Compound & Symmetry & Case & Theory & Remark & Ballistic Landauer conductance per width [G₀/nm] & G$_{ballistic}$/A [×10¹⁵ S/m²] & Sharvin conductance per unit area relative to the bulk value & Conductivity ratio σ/σ$_{bulk}$ assuming equal, constant relaxation times & Ratio of majority-spin to total ballistic conductance [%] \\
\hline
IrSi (iridium monosilicide) & Pnma & free-standing (101) slab, 1.25 nm thick,, 18 atomic layers, both faces Ir-terminated and cut 0.21 Å above the next Si layer, 300 K, current along [010] & r2SCAN & not checked against measurements; magnetic here, unlike the bulk, perhaps spuriously; functionals differ widely on its moments & 9.52 & 0.591 & 0.869 & 0.695 & 53 \\